Compound, Space group, Functional, Energy of mixing from SiN and SiP in the Pnnm structure [meV/atom]
Si2PN, P2/m, PET-MAD-S 1.6 (machine-learned potential), 253.7